Simulation summary

Mg$_{3}$CdF$_{8}$ (Cmmm, No. 65), neutral magnesium vacancy ($\mathrm{V_{Mg}}$) (site 2 of 2), 24-atom supercell / PBEsol / average nearest-neighbor outward relaxation at the defect site: 0.125 angstrom / maximum host-atom displacement: 0.233 angstrom
Rb$_{2}$KAt$_{3}$ (P-3m1, No. 164), neutral astatine vacancy ($\mathrm{V_{At}}$) (next to 3 K and 3 Rb), 24-atom supercell / r2SCAN / average nearest-neighbor outward relaxation at the defect site: -0.018 angstrom / maximum host-atom displacement: 0.036 angstrom
TiSn$_{3}$S$_{6}$Se$_{2}$ (P3m1, No. 156), neutral tin vacancy ($\mathrm{V_{Sn}}$) (site 3 of 3), 36-atom supercell / r²SCAN+D3(BJ) / average nearest-neighbor outward relaxation at the defect site: -0.230 angstrom / maximum host-atom displacement: 0.675 angstrom
La2Pd3Zn4Al (P-4m2), neutral La-on-Pd antisite (8-fold site), 30-atom cell / r2SCAN / average nearest-neighbor outward relaxation at the defect site: 0.203 angstrom / maximum host-atom displacement: 0.275 angstrom
PdNi$_{3}$B$_{2}$ (Fmm2, No. 42), neutral palladium antisite on the nickel site ($\mathrm{Pd_{Ni}}$) (site 2 of 2), 36-atom supercell / r2SCAN / average nearest-neighbor outward relaxation at the defect site: 0.109 angstrom / maximum host-atom displacement: 0.131 angstrom
SnGe3Si6 (Cm), neutral Si vacancy (site 4 of 6), 30-atom cell / r2SCAN / average nearest-neighbor outward relaxation at the defect site: -0.192 angstrom / maximum host-atom displacement: 0.250 angstrom
La2ZnPtO6 (R-3), neutral La vacancy, 30-atom cell / r2SCAN / average nearest-neighbor outward relaxation at the defect site: 0.133 angstrom / maximum host-atom displacement: 0.196 angstrom
TaSn$_{2}$PtSe$_{8}$ (Pm, No. 6), neutral selenium vacancy ($\mathrm{V_{Se}}$) (site 6 of 8), 36-atom supercell / r²SCAN+D3(BJ) / average nearest-neighbor outward relaxation at the defect site: 0.233 angstrom / maximum host-atom displacement: 0.305 angstrom
MgGa3 (I4/mmm), neutral Ga vacancy (site 1 of 2), 36-atom cell / r2SCAN / average nearest-neighbor outward relaxation at the defect site: -0.057 angstrom / maximum host-atom displacement: 0.153 angstrom
TaNb$_{2}$W$_{3}$C$_{3}$ (P3m1, No. 156), neutral niobium antisite on the tantalum site ($\mathrm{Nb_{Ta}}$), 36-atom supercell / r2SCAN / average nearest-neighbor outward relaxation at the defect site: 0.012 angstrom / maximum host-atom displacement: 0.012 angstrom
SnGe (P-6m2, No. 187), neutral germanium antisite on the tin site ($\mathrm{Ge_{Sn}}$) (site 1 of 3), 36-atom supercell / r2SCAN / average nearest-neighbor outward relaxation at the defect site: -0.137 angstrom / maximum host-atom displacement: 0.143 angstrom
La$_{2}$Rh$_{4}$CuSn$_{3}$ (P-4m2, No. 115), neutral tin antisite on the rhodium site ($\mathrm{Sn_{Rh}}$) (site 3 of 3), 30-atom supercell / r2SCAN / average nearest-neighbor outward relaxation at the defect site: 0.218 angstrom / maximum host-atom displacement: 0.423 angstrom
In$_{2}$SbBi (P-4m2, No. 115), neutral bismuth antisite on the antimony site ($\mathrm{Bi_{Sb}}$), 32-atom supercell / r2SCAN / average nearest-neighbor outward relaxation at the defect site: 0.058 angstrom / maximum host-atom displacement: 0.058 angstrom
MgMnBi$_{2}$S$_{4}$Br$_{2}$ (C2/m, No. 12), neutral bromine antisite on the sulfur site ($\mathrm{Br_{S}}$) (3-fold site), 30-atom supercell / r2SCAN (remark: not the ground state) / average nearest-neighbor outward relaxation at the defect site: 0.187 angstrom / maximum host-atom displacement: 0.236 angstrom
Hg$_{2}$GeSe$_{4}$ (I-4, No. 82), neutral germanium vacancy ($\mathrm{V_{Ge}}$), 35-atom supercell / r2SCAN / average nearest-neighbor outward relaxation at the defect site: -0.475 angstrom / maximum host-atom displacement: 1.305 angstrom
Hf$_{5}$Sn$_{4}$ (P6$_{3}$/mcm, No. 193), neutral tin vacancy ($\mathrm{V_{Sn}}$) (8-fold site), 36-atom supercell / r2SCAN / average nearest-neighbor outward relaxation at the defect site: -0.098 angstrom / maximum host-atom displacement: 0.112 angstrom